Computed values

Crystal	Space group	System	Functional	ΔEf [eV per atom]	observed
barium oxide	F-43m	-	r2SCAN meta-GGA	-2.7	BaO (NaCl type, Fm-3m): formation enthalpy = -553.5 kJ/mol, or -2.868 eV/atom (298 K)
V8O19	P1	-	r2SCAN meta-GGA	-2.5	-
LaSe2	P4/nmm	-	r2SCAN+rVV10	-2.0	-
InZnV6	P4/mmm	-	r2SCAN meta-GGA	0.0	-
Ni7Ba12Na2O27	P321	-	r2SCAN meta-GGA	-2.1	-
V2Hf3C2	I4/mmm	-	r2SCAN meta-GGA	-0.6	-
NbAsO3	C2/c	-	r2SCAN+rVV10	-2.2	-
ZrCa3Ge3TeO14	R-3m	-	r2SCAN meta-GGA	-2.5	-
BiGa2O5	P21/c	-	r2SCAN+rVV10	-1.7	-
Ta3Sb4	C2/m	-	r2SCAN+rVV10	0.0	-
VTbO3	Pnma	-	r2SCAN meta-GGA	-3.3	-
Li3B4H15	P1	-	r2SCAN meta-GGA	-0.3	-
CrPdSe3	P2_1/m	-	r2SCAN+rVV10	-0.5	-
Mn2GeSe5	Pm	-	r2SCAN+rVV10	-0.6	-
Ga2SiO3	P6_3/mmc	spin-restricted	r2SCAN meta-GGA	-1.9	-
Hf2CoSe6	P-3m1	-	r2SCAN+rVV10	-1.1	-